Simulation summary

With CCSD(T)//ωB97X-D3(BJ), we obtain for the gas-phase dissociative ionization e⁻ + BMe2(NSi2H6) → BMe(NSi2H6)⁺ + CH3 + 2 e⁻ (remark: not checked against measurements) a thermochemical threshold at 0 K of 9.79 eV.

Calculations on the gas-phase dissociative ionization e⁻ + ZnCl2(OH2) → ZnCl2⁺ + H2O + 2 e⁻ with r²SCAN-D4//ωB97X-D3(BJ) (remark: not checked against measurements) yield a thermochemical threshold at 0 K of 11.82 eV.

With B2GP-PLYP-D3(BJ)//ωB97X-D3(BJ), we obtain for the gas-phase dissociative ionization e⁻ + BCl3(thf) → BCl3 + THF⁺ + 2 e⁻ (thf: tetrahydrofuran) (remark: not checked against measurements) a thermochemical threshold at 0 K of 10.09 eV.

With PBE0-D3(BJ)//ωB97X-D3(BJ), we obtain for the gas-phase dissociative electron attachment e⁻ + InMe2(GeH3) → InMe2 + GeH3⁻ (remark: not checked against measurements) a thermochemical threshold at 0 K of 1.00 eV.